Calculations on Mo on W's site next to interstitial H in 2H-WS2 (P63/mmc) (2H polytype, at the measured lattice, charge 0, Cs symmetry, local vibrational mode: the 3rd highest of 4, a bend or wag of H across its bond to S) with r2SCAN meta-GGA yield a KE(defect H)/KE(mode) of 0.97 and an angle of the mode eigenvector to the crystallographic c axis at the defect's hydrogen atom of 88 deg. With r2SCAN-D4//ωB97X-D3(BJ), we obtain for the gas-phase formation of SiH2IOC(CH3)(O) and HI from SiH2I2 and CH3C(O)OH by protonolysis an enthalpy of reaction at 298 K of -8.6 kJ/mol. Calculations on the gallium-boron pair (Ga_Si–B_Si) in 4H-silicon carbide (P63mc) (lowest formation energy configuration for each q) with r2SCAN meta-GGA (remark: the pair may not be bound; not checked against measurements) yield a relaxation volume ΔV_rel of the -2 charge state, Fermi energy at the valence band edge of -1.6 Å^3, a relaxation volume (charge state -2, electron reservoir at the CBM) of -2.3 Å^3, a ∂E^f/∂ε_biax, (001) plane, tensile ε > 0, q = -2, EF = VBM of 108 meV/%, a lowest slope of formation energy vs. tensile strain among defect orientations, uniaxial stress along [100], charge -2, Fermi level at the valence band maximum of 38 meV/% and a strain coefficient of the formation energy (tension positive) for uniaxial loading along [100] with free lateral relaxation, most positive over orientations, charge -2, Fermi level at EV of 49 meV/%. With LAK on r2SCAN geometries, we obtain for an In atom (neighbours O at 2.11, 2.12, 2.13, 2.14 and 2.21 Å; nearest metal In at 3.09 Å; 5.58 Å from the defect) at an O vacancy holding one H (charge 0; as H on metal; the missing O was bonded to 1 Ga and 2 Zn; nearest metals Zn at 1.6 Å, Zn at 2.0 Å, Ga at 2.3 Å, In at 3.1 Å and Ga at 3.4 Å) in a-InGaZnO (In:Ga:Zn = 5:1:3) (remark: a learned potential made the glass; it may ionize in a larger cell; this form is never the stable one in HSE06) a s-projected atomic spin population (PAW sphere) of 0.009 electrons, a p spin population ρp inside the atom's PAW sphere of 0.013 electrons and a net spin of d character in the atom's projector augmented-wave sphere of 0.011 electrons. Calculations on interstitial oxygen (O_i) in InAl7N8 (Cm) (chemically ordered alloy) with DD-RSH-CAM (remark: a lower state may be missing; this method missed its lab check) yield a transition level ε(+1/0) measured from the VBM of 1.67 eV. With DD-RSH-CAM, we obtain for a gold substitutional on boron (Au_B) in cubic boron arsenide (F-43m) a minimum Au–As interatomic distance in charge state +1 of 2.34 Å, a displacement of Au from the lattice site in charge state +1 of 0.14 Å, a minimum Au–As interatomic distance in charge state 0 of 2.34 Å and a displacement of Au from the lattice site in charge state 0 of 0.11 Å. With r2SCAN meta-GGA, we obtain for an O atom (bonded to 3 In and 1 Zn; 3.04 Å from the defect) at interstitial H (charge -1; as H on metal; nearest metals Zn at 1.7 Å, In at 2.0 Å, Zn at 2.5 Å, In at 3.1 Å and In at 3.3 Å) in indium zinc oxide (amorphous, 2 In per 1 Zn) (remark: not checked against measurements; a learned potential made the glass; usually not the lowest form at this charge; includes a lasting rearrangement of the glass; without the cell's charged background, about 0.2 eV higher per unit of positive charge; with the core hole its sign may differ) an initial-state O 1s core-level binding energy shift relative to the O average in the defect-free film of -0.21 eV and an initial-state ΔBE(O 1s) vs. the same atom without the defect of -0.10 eV. With PBEsol on HSE06 geometries, we obtain for Pd on C's site in C (Fd-3m) (charge -1, spin 3/2, about Td symmetry) a total net spin on carbon atoms of 2.21 electrons and a total net spin on palladium atoms of 0.79 electrons. Calculations on a Zn atom (bonded to 4 O; 3.36 Å from the defect) at interstitial H (charge -1; as H on metal; nearest metals Zn at 1.7 Å, In at 1.9 Å, Zn at 2.7 Å, Zn at 2.8 Å and Zn at 3.0 Å) in indium zinc oxide (amorphous, 1 In per 5 Zn) with LAK on r2SCAN geometries (remark: such values missed their lab check; a learned potential made the glass; usually not the lowest form at this charge; includes a lasting rearrangement of the glass) yield a ⁶⁷Zn quadrupolar coupling constant C_Q of -15.5 MHz. Calculations on an In atom (bonded to 5 O; to 6 O without the defect; 2.89 Å from the defect) at an O vacancy holding two H (charge +2; as one H on metal and a hydroxyl; the missing O was bonded to 3 In; nearest metals In at 2.2 Å, In at 2.3 Å, In at 2.4 Å, In at 3.2 Å and In at 3.2 Å) in amorphous In2O3 with r2SCAN meta-GGA (remark: such values missed their lab check, which had only other elements; a learned potential made the glass) yield a C_Q(¹¹⁵In) of -331 MHz and an EFG asymmetry parameter η of 0.59. With r2SCAN molecular dynamics, we obtain for the recoil ejection of N from the surface of NH2- and NH-containing a-Si3N4 in a rearranged atomic configuration (outward normal impulse on the nitrogen atom, bound to the surface via 3 silicon neighbors and recessed 2.80 Å from the highest atom, 1.16 nm² simulation cell at 0 K) (remark: not checked against measurements; a learned potential made the glass; from the kinematics of one elastic head-on hit from behind, so not a sputtering threshold) a min. He ion impact energy for threshold recoil of 16.6 eV, a min. Ne ion impact energy for threshold recoil of 11.9 eV, a min. Ar ion impact energy for threshold recoil of 14.9 eV, a min. Kr ion impact energy for threshold recoil of 23.4 eV, a min. Xe ion impact energy for threshold recoil of 33.0 eV and a minimum incident electron energy to transfer the threshold recoil energy of 68.7 keV. Calculations on a V_O defect in the vicinity of the interface between a-Al2O3 and the (001) surface of SnO (2.8-Å depth into SnO relative to interface 2, bonded to 4 Sn atoms) with HSE06+D3(BJ) (remark: one site in one model; not converged with the cell's size; this method missed its lab check) yield a defect effective U parameter centered on charge state +1 of 0.12 eV. Calculations on a surface O atom (bonded to 3 La, and to Al of the adsorbate; 0.8 Å below the adsorbate-free surface's top heavy atom) beside the adsorbed product of the step O-AlMe2* + H2O → O-AlMe(OH)* + CH4 (earlier: AlMe3 monomer binds at O-H and loses Me as CH4) on hydroxylated hexagonal La2O3(0001) with a surface OH concentration of 10.0 × 10¹⁴ cm⁻² (θ = 0.83 nm⁻²) with r2SCAN+rVV10 (remark: one of several forms of this termination; the surface is metastable, as it has a lower form; the product may have lower forms) yield a length of the shortest oxygen–lanthanum bond of 2.48 Å, a longest O–La bond length of 2.59 Å and an O(surface)-Al(adsorbate) bond distance of 1.76 Å. Calculations on a Si dangling bond (backed by two Si and one O) near the interface of Al2O3 on Si(001) (0.6 Å into the Si from interface 2, the lower (001) face of Si against Al2O3, total charge 0, reaction: Si• + HF → Si-F + H) with r2SCAN+rVV10 (remark: one path at one site in one model; the released atom ends up bonded, not free; an end point may not be fully relaxed; more than one step, with one saddle converged; not checked against measurements) yield a transition-state energy, ETS, with the bare neutral dangling bond and HF in the gas phase as the energy zero of 0.65 eV. Calculations on interstitial N in cubic Sc2O3 (Ia-3) with G0W0 from r2SCAN + r2SCAN relaxation energies (remark: a lower state may be missing; a charge may not be stable; the host's gap may be too narrow; not converged with the cell's size; not checked against measurements) yield a transition level ε(+2/+1) measured from the VBM of 2.06 eV. With optB88-vdW//rev-vdW-DF2, we obtain for Al(CH3)2F adsorbed on Pt(111) (remark: the same calculation in rev-vdW-DF2 missed its lab check; a bond is so stretched that an adsorbate may be little more than its pieces) an energy of adsorption (negative = exothermic) of -2.30 eV and a ΔEf [Al(s), CH4(g), HF(g), H2(g) reference] of -2.64 eV. With CCSD(T)//ωB97X-D3(BJ), we obtain for the gas-phase dissociation SiMe3(OiPr) → SiMe2(OiPr) + CH3 (remark: not checked against measurements) a bond dissociation energy (BDE) at 0 K of 3.98 eV. Calculations on the reaction O-H* + O-Y(MeCp)2* → (O)2Y(MeCp)* + MeCpH (later ligand exchange; following O-H* + Y(MeCp)3 → O-Y(MeCp)2* + MeCpH; the grafted Y is bonded to one O and one OH of the surface) on amorphous SiO2 with 4.1 × 10¹⁴ OH groups/cm² (1.45 nm² supercell) with transition-state theory on r2SCAN+rVV10 (remark: this method missed its lab check on barriers; one patch of a glass that a learned potential made; the products lie above the transition state) yield a log10 of the unimolecular rate constant in s⁻¹ from the start of the path, 100 °C of 3.9, a log10 of the unimolecular rate constant in s⁻¹ from the start of the path, 200 °C of 5.7, a log10 of the unimolecular rate constant in s⁻¹ from the start of the path, 300 °C of 6.8 and a log10 of the unimolecular rate constant in s⁻¹ from the start of the path, 400 °C of 7.6. Calculations on a 6-atom Bi cluster on bare RuO2(110) (lowest form found, unreacted with the surface) with DFT (PBEsol) (remark: the same calculation in r2SCAN+rVV10 missed its lab check; a larger cell may hold a lower, longer shape; the slab's magnetism may be an artefact) yield an island binding energy per atom with respect to well-separated adatoms (> 0 if bound) of 0.48 eV, a dissociation energy for loss of one atom as an isolated adatom of 0.54 eV, an energy released per atom on forming the adsorbed cluster from free gas-phase atoms (positive if exothermic) of 3.21 eV, a reaction energy for dissociation into adsorbed fragments of 4 and 2 atoms of 0.06 eV and a reaction energy for dissociation into adsorbed fragments of 3 and 3 atoms of -0.05 eV. With HSE06 on r2SCAN geometries, we obtain for an In atom (bonded to 6 O; 3.89 Å from the defect) at an O vacancy holding one H (charge +1; as H on metal; the missing O was bonded to 2 Ga and 1 Zn; nearest metals Ga at 1.7 Å, Zn at 2.2 Å, Ga at 2.2 Å, Zn at 2.8 Å and Ga at 3.2 Å) in amorphous In-Ga-Zn oxide (In:Ga:Zn = 2:3:1) (remark: such values missed their lab check, which had only other elements; a learned potential made the glass; includes a lasting rearrangement of the glass) a C_Q(¹¹⁵In) of 132 MHz. With DFT (PBEsol), we obtain for B grain-boundary diffusion in fcc Ir along the Σ5 (210)[001] symmetric tilt boundary (remark: the same calculation in r2SCAN missed its lab check) a Q along [001] (formation + migration) of 1.63 eV, a Q along [1-20] (formation + migration) of 2.11 eV, a change in diffusion activation energy from bulk to boundary (direction of lowest activation energy) of -0.87 eV and an activation energy in the easiest direction minus the bulk value, plus the segregation energy of -2.78 eV. With r2SCAN meta-GGA, we obtain for Y diffusion along the coincidence interface of Rh(111) with Ti-terminated TiN(111) (matched at 16:13 surface cells, rotated by 13.9°, TiN strained by -0.4% and -0.4%) (remark: this method missed its lab check; an idealized interface) an energy of Y in the substitutional position above its ground-state configuration there of 0.00 eV and an E(Y_Rh + V_Rh pair) − E(most stable Y state there) of 0.94 eV. With ωB97X-D3(BJ), we obtain for the gas-phase ligand exchange MoHCp(CO)3 + SiH2Cl2 → MoCpCl(CO)3 + SiH3Cl a Mo–H interatomic distance for the bond that reacts in the first reactant of 1.70 Å, a first-reactant Mayer bond order for the Mo–H bond that undergoes reaction of 0.72, a Hirshfeld charge of Mo in the first reactant of 0.30 e, a Si–Cl bond length (reacting bond, second reactant) of 2.04 Å, a BO_Mayer(Si–Cl) of the reacting bond in reactant 2 of 1.18 and a Hirshfeld atomic charge q(Si) in the second reactant of 0.35 e. Calculations on a top Al atom (originally bonded to 3 F and 3 O) carrying 2 H (the surface has 2 F fewer) on fluorinated α-phase Al2O3(0001) with 10.2 F per square nanometre (rebuilt surface geometry, in-plane cell area 1.37 nm²) with r2SCAN+rVV10 (remark: a state may be metastable; the surface has many rebuilt forms, and lower ones may exist) yield an outward movement of the Al atom of -0.50 Å. Calculations on the gas-phase dissociation HfH(NMe2)3⁺ → HfH(NMe2)2 + NMe2⁺ (rearranged) with ωB97M-V//ωB97X-D3(BJ) (remark: not checked against measurements) yield a dissociation energy at 0 K of 2.67 eV. Calculations on an O vacancy near the Al2O3/In-terminated InP(001) interface (0.1 Å into the amorphous Al2O3 from interface 1, the upper cation-terminated (001) face of InP against Al2O3, at a site bonded to 1 Al + 2 In) with HSE06 hybrid DFT (remark: one site in one model) yield a total spin magnetisation in charge state +1 of 1 μB, a shortest Al-In internuclear distance across the vacancy with the defect in charge state +1 of 3.18 Å and a largest atomic Hirshfeld spin population, on In, charge state +1 of 0.28 μB. Calculations on V_Si near the SiO2/Si0.75Ge0.25(110) interface (Si0.75Ge0.25 pseudomorphic to Si) (at a depth of 2.6 Å in the Si0.75Ge0.25 from interface 2, with 2 Ge + 2 Si as nearest neighbors) with HISS (remark: one site in one model; the same calculation in HSE06 missed its lab check) yield an energy of the -1/-2 transition level relative to the valence-band edge of Si0.75Ge0.25 of 1.16 eV. Calculations on a freestanding nanowire (growth direction [110], diameter 0.56 nm) of zirconium trialuminide (Al3Zr) (I4/mmm) (D0_23, 8-atom axial repeat (Al6Zr2), T = 300 K, axial transport) with r2SCAN meta-GGA (remark: not checked against measurements; partly reconstructed from the ideal cut; magnetic here, unlike the bulk, perhaps spuriously) yield a ballistic conductance Gb with EF shifted by -0.2 eV of 2.95 G₀, a ballistic conductance Gb with EF shifted by -0.1 eV of 2.50 G₀, a ballistic conductance Gb with EF shifted by +0.1 eV of 2.03 G₀ and a ballistic conductance Gb with EF shifted by +0.2 eV of 2.48 G₀. With DFT (PBEsol), we obtain for substitutional Sb (Ta site) at the 1/2⟨111⟩ dislocation of edge character in tantalum (Ta) (Im-3m) (b = 1/2⟨111⟩, ξ ∥ ⟨112⟩, (110) glide plane, defect repeated periodically every 8.0 Å along the line) a dNN(Sb) in the bulk of 2.91 Å and a Löwdin charge of Sb in the bulk of 0.06 e. Calculations on one triplet O2 molecule in amorphous GeO2 (at one cell's bottleneck, in a ring of 7 Ge and 7 O atoms, centred 2.33 Å from the nearest atom of the undisturbed glass, closest contact O to O 2.65 Å) with r2SCAN+rVV10 (remark: not checked against measurements; a learned potential made the glass; the search can miss sites where the gas takes an electron or reacts) yield a permeation barrier (highest point on the lowest-barrier path through the glass, relative to the free gas) of 0.21 eV, an ETS − E_min for diffusion (TS: highest point of the easiest path through the glass, min: lowest-energy site) of 0.49 eV and a ΔE_ZPE for the barrier to permeation of 0.04 eV. With HSE06 hybrid DFT, we obtain for a strontium substitutional on silicon (Sr_Si) in silicon carbodiimide nitride (Si2CN4) (Aea2) (remark: the host's gap may be too narrow) a transition level ε(+4/+2) measured from the VBM of 0.65 eV, a transition level ε(+4/+2) measured down from the CBM of 5.13 eV, a transition level ε(−1/−2) measured from the VBM of 1.89 eV and a transition level ε(−1/−2) measured down from the CBM of 3.89 eV. With r2SCAN+rVV10, we obtain for a 4-atom Zn cluster on bare InP(110) (lowest form found, unreacted with the surface) (remark: this method missed its lab check; the flat form isn't level) a formation energy per atom with respect to bulk metal of 0.58 eV, an energy released per atom on forming the adsorbed cluster from free gas-phase atoms (positive if exothermic) of 1.11 eV and a reaction energy for dissociation into adsorbed fragments of 2 and 2 atoms of 0.28 eV.